{"formula": "HfZrTi2Si4", "sg": "Pm", "case": "+3% biaxial strain in the (010) plane", "xc": "SevenNet-l3i5 (machine-learned potential)", "energy relative to the unstrained structure [meV per atom]": 18.61, "⟨σ∥⟩ (tension positive) [GPa]": 5.785}
{"formula": "CoMnB2", "sg": "No. 31", "case": "-1% strain applied along the [100] axis", "xc": "PET-OMat-S (machine-learned potential)", "energy relative to the unstrained structure [meV per atom]": 0.802, "σ_uniaxial (tensile > 0) [GPa]": -3.146}